Simulation summary

PBEsol on HSE06 geometries run on m-zirconium oxide, F–Cl complex (F(O)–Cl(O)), q = +1, S = 1/2, 3-fold and 3-fold coordinated O sites with mean Zr–O distances of 2.09 and 2.09 Å, approximate C1 symmetry finished: total spin population on the Cl atoms = 0.02 electrons, total spin population on the F atoms = 0.03 electrons, total spin population on the O atoms = 0.27 electrons, total spin population on the Zr atoms = 0.68 electrons